Simulation summary

According to DD-r2SCAN, a Hg_Ti center in tetragonal strontium titanium oxide (I4/mcm) (net spin moment: 0 μB for charge 0, 1 μB for charge -1, metastable defect configuration for charge 0) (remark: one charge is never the lowest (negative U); depends on the cell's size; may include a distortion of the host itself; such values missed their lab check) has an E_rel (q = 0, from the q = -1 geometry) of 1.03 eV, a Huang–Rhys factor S for relaxation in charge state 0 from the geometry of charge state -1 of 24, an effective mode energy in charge state 0, one-dimensional 0/-1 configuration coordinate of 34 meV, an E_rel (q = -1, from the q = 0 geometry) of 1.24 eV, a Huang–Rhys factor S for relaxation in charge state -1 from the geometry of charge state 0 of 29 and an effective mode energy in charge state -1, one-dimensional 0/-1 configuration coordinate of 36 meV. According to DD-r2SCAN, a V_Ga-W_In pair in IGZO (P2/m) (cation-ordered structure, In site coordinated by 6 O, average distance 2.19 Å, total magnetic moment 1 μB for q = +1 and 0 μB for q = 0, metastable configuration for q = +1) (remark: the same atoms are lower as another defect; such values missed their lab check) has an E_rel (q = +1, from the q = 0 geometry) of 1.02 eV, a Huang–Rhys factor S for relaxation in charge state +1 from the geometry of charge state 0 of 43, an effective mode energy in charge state +1, one-dimensional +1/0 configuration coordinate of 19 meV, an E_rel (q = 0, from the q = +1 geometry) of 1.34 eV, a Huang–Rhys factor S for relaxation in charge state 0 from the geometry of charge state +1 of 48 and an effective mode energy in charge state 0, one-dimensional +1/0 configuration coordinate of 25 meV. According to HISS, a V_N-Ti_Si pair in β-silicon nitride (at the N site with 3 Si neighbors (average distance 1.73 Å), spin moment 0 μB in the +3 charge state and 1 μB in the +2 charge state, with the +2 charge state in a metastable structure) (remark: it has rearranged away from the named sites; one charge is never the lowest (negative U); such values missed their lab check) has an E_rel (q = +3, from the q = +2 geometry) of 0.78 eV, a Huang–Rhys factor S for relaxation in charge state +3 from the geometry of charge state +2 of 11, an effective mode energy in charge state +3, one-dimensional +3/+2 configuration coordinate of 59 meV, an E_rel (q = +2, from the q = +3 geometry) of 0.78 eV, a Huang–Rhys factor S for relaxation in charge state +2 from the geometry of charge state +3 of 11 and an effective mode energy in charge state +2, one-dimensional +3/+2 configuration coordinate of 58 meV. According to r2SCAN meta-GGA, Nb on Al's site in α-Al2O3 (R-3c) (net spin 1 μB at charge +1 and 2 μB at charge 0) (remark: such values missed their lab check) has an E_rel (q = +1, from the q = 0 geometry) of 1.13 eV, a Huang–Rhys factor S for relaxation in charge state +1 from the geometry of charge state 0 of 14, an effective mode energy in charge state +1, one-dimensional +1/0 configuration coordinate of 69 meV, an E_rel (q = 0, from the q = +1 geometry) of 1.17 eV, a Huang–Rhys factor S for relaxation in charge state 0 from the geometry of charge state +1 of 15 and an effective mode energy in charge state 0, one-dimensional +1/0 configuration coordinate of 68 meV.